First-principles data

With r²SCAN+rVV10, we obtain for Li4SnTeI4 (P4/nmm) (no spin) an average volume per atom of 28.4 Å³/atom.

With r²SCAN+rVV10, we obtain for CsLiCl2 (P4/nmm) a mass density of 3.16 g/cm^3, a decomposition energy ΔEd (compound minus competing phases) of 3 meV per atom and a cohesive energy of 3.49 eV/atom.